Calculated properties

Calculations on NaBa2VO5 [P21/m] with r2SCAN yield a formation energy per atom of -2.81 eV/atom.
Calculations on NaLi2Au2 [P4/mbm] with LDA yield a formation energy per atom of -0.44 eV/atom.